Simulation summary

Nb2AsP [Imm2] by PBE -> unit cell dimension a 3.384 Å, unit-cell edge length b 3.432 Å, lattice constant c 11.59 Å, ρ 7.197 g/cm^3, nearest-neighbor distance averaged over all atoms 2.565 Å, distance from phosphorus to the closest atom in its first coordination shell 2.537 Å
TiCdCu2Te4 [#121] by PBE -> unit cell dimension a 6.211 Å, lattice constant c 12.30 Å, ρ 5.583 g/cm^3, nearest-neighbor distance averaged over all atoms 2.649 Å, distance from cadmium to the closest atom in its first coordination shell 2.867 Å, distance from cadmium to the furthest atom in its first coordination sphere 2.867 Å
ZnCu4AuGd [#62] by PBE+U -> unit cell dimension a 8.269 Å, unit-cell edge length b 5.074 Å, lattice constant c 10.46 Å
AlGaSc2O6 [#187], under 16 GPa pressure by LDA -> unit cell dimension a 3.162 Å, lattice constant c 11.22 Å, ρ 4.831 g/cm^3, nearest-neighbor distance averaged over all atoms 1.878 Å, distance from oxygen to the closest atom in its first coordination shell 1.798 Å, distance from oxygen to the furthest atom in its first coordination sphere 2.063 Å
AlYO3 [#140] by PBE -> unit cell dimension a 5.249 Å, lattice constant c 7.475 Å, ρ 5.286 g/cm^3, nearest-neighbor distance averaged over all atoms 1.979 Å [experiment: AlYO3 (perovskite, Pnma): density = 5.37 g/cm³ (single crystal)]
NbW2TiC4 [#25], under 10 GPa pressure by r²SCAN -> unit cell dimension a 2.939 Å, unit-cell edge length b 5.589 Å, lattice constant c 5.118 Å, ρ 10.99 g/cm^3, nearest-neighbor distance averaged over all atoms 2.169 Å, distance from niobium to the closest atom in its first coordination shell 2.224 Å
Cd5Pt5Sr2 [#38] by PBEsol -> unit cell dimension a 9.176 Å, unit-cell edge length b 5.682 Å, lattice constant c 9.446 Å, ρ 11.55 g/cm^3, nearest-neighbor distance averaged over all atoms 2.801 Å
In3P2As [#156], +2% biaxial strain parallel to (0001) by LDA -> unit cell dimension a 4.237 Å, lattice constant c 20.28 Å, ρ 5.072 g/cm^3, nearest-neighbor distance averaged over all atoms 2.556 Å, distance from indium to the closest atom in its first coordination shell 2.535 Å, distance from indium to the furthest atom in its first coordination sphere 2.618 Å
Ti2ZrPb3O9 [#65] by r²SCAN -> unit cell dimension a 5.680 Å, unit-cell edge length b 17.02 Å, lattice constant c 4.037 Å, ρ 8.106 g/cm^3, nearest-neighbor distance averaged over all atoms 2.095 Å, distance from lead to the closest atom in its first coordination shell 2.522 Å
CoAu2Ag [Pmm2] by PBE -> unit cell dimension a 2.783 Å, unit-cell edge length b 4.614 Å, lattice constant c 5.122 Å, ρ 14.15 g/cm^3, nearest-neighbor distance averaged over all atoms 2.783 Å, distance from silver to the closest atom in its first coordination shell 2.783 Å
Fe10W2Nd [#71] by PBE -> unit cell dimension a 4.698 Å, unit-cell edge length b 8.609 Å, lattice constant c 8.719 Å
NbW2CN2 [P-6m2], +1.2% uniaxial strain along [0001] by LDA -> unit cell dimension a 2.880 Å, lattice constant c 8.572 Å, ρ 13.50 g/cm^3, nearest-neighbor distance averaged over all atoms 2.183 Å, distance from niobium to the closest atom in its first coordination shell 2.224 Å, distance from niobium to the furthest atom in its first coordination sphere 2.224 Å